Compound, Space group, Theory, ρ [g/cm³], Energy relative to competing phases [meV/atom], Cohesive energy (E_coh) [eV atom⁻¹]
Na2Pb2O5, P21/m, r2SCAN, 7.24, 25, 3.74